DFT results

Ca3MnO4 [C2/m], under +0.5% of biaxial strain in the (010) plane ({110} on the underlying cubic axes); LDA+U; largest spin moment on one atom 4.473 μB
CuRu$_3$ [Pm-3m]; GGA-PBEsol; lattice constant a 3.733 Å; density 11.70 g/cm³; mean distance to the nearest neighbour 2.640 Å; shortest distance between two atoms 2.640 Å